According to r2SCAN + T-matrix and Boltzmann transport, Nb on Ga's site in wurtzite GaN (space group P63mc) (charge +2, no free-carrier scattering, 1e20 defects/cm³, averaged over directions) (remark: this method missed its lab check on dopants that give free carriers; the defect's scattering is probably a little low) has a κ_L at 200 K of 237 W/(m·K), a κ_L at 400 K of 117 W/(m·K) and a κ_L at 600 K of 80.1 W/(m·K).

At the HSE06 (partly with r2SCAN force constants) + T-matrix and Boltzmann transport level, a Sr substitutional on Si in 4H-SiC (4H polytype, quasi-cubic (k) Si site, charge -2, no free-carrier scattering, 1e20 defects/cm³, averaged over directions) (remark: the same calculation in r2SCAN missed its lab check on dopants that give free carriers; the defect's scattering is probably a little low; may not be converged in the phonon mesh; from a small supercell, whose images affect the defect strongly) shows a κ_L at 200 K of 208 W/(m·K), a κ_L at 400 K of 118 W/(m·K) and a κ_L at 600 K of 87.1 W/(m·K).

According to PBEsol (partly with r2SCAN force constants) + T-matrix and Boltzmann transport, an interstitial Fe atom in cubic GaAs (neutral, 2 unpaired electrons, 1e20 defects/cm³) (remark: the same calculation in r2SCAN missed its lab check; leaves out scattering by the defect's spin or reorientation) has a κ_L at 200 K of 30.9 W/(m·K), a κ_L at 400 K of 17.1 W/(m·K) and a κ_L at 600 K of 11.8 W/(m·K).

At the r2SCAN + T-matrix and Boltzmann transport level, an interstitial As atom in diamond-cubic Ge (space group Fd-3m) (charge -1, no free-carrier scattering, 1e20 defects/cm³) (remark: this method missed its lab check on dopants that give free carriers; rough, as an atom is too loosely held to be harmonic) shows a κ_L at 200 K of 38.1 W/(m·K), a κ_L at 400 K of 22.9 W/(m·K) and a κ_L at 600 K of 16.8 W/(m·K).

According to r2SCAN + T-matrix and Boltzmann transport, S on a lattice site in cubic diamond (C) (charge +1, 1 unpaired electron, no free-carrier scattering, 1e20 defects/cm³) (remark: this method missed its lab check on dopants that give free carriers; leaves out scattering by the defect's spin or reorientation) has a κ_L at 200 K of 1140 W/(m·K), a κ_L at 400 K of 476 W/(m·K) and a κ_L at 600 K of 397 W/(m·K).

According to r2SCAN + T-matrix and Boltzmann transport, a Rh substitutional on Al in sapphire (Al2O3) (neutral, 1e20 defects/cm³, averaged over directions) (remark: this method missed its lab check) has a κ_L at 200 K of 52.7 W/(m·K), a κ_L at 400 K of 23.0 W/(m·K) and a κ_L at 600 K of 15.4 W/(m·K).

According to PBEsol (partly with r2SCAN force constants) + T-matrix and Boltzmann transport, a P substitutional on N in zinc-blende BN (neutral, 1e20 defects/cm³) (remark: the same calculation in r2SCAN missed its lab check) has a κ_L at 200 K of 1070 W/(m·K), a κ_L at 400 K of 402 W/(m·K) and a κ_L at 600 K of 304 W/(m·K).

At the HSE06 (partly with r2SCAN force constants) + T-matrix and Boltzmann transport level, Na on Hf's site in monoclinic HfO2 (space group P21/c) (charge -3, no free-carrier scattering, 1e20 defects/cm³, averaged over directions) (remark: the same calculation in r2SCAN missed its lab check on dopants that give free carriers; the defect's scattering is probably a little low; the host's anharmonic force constants fit less well than usual) shows a κ_L at 200 K of 15.0 W/(m·K), a κ_L at 400 K of 8.08 W/(m·K) and a κ_L at 600 K of 5.72 W/(m·K).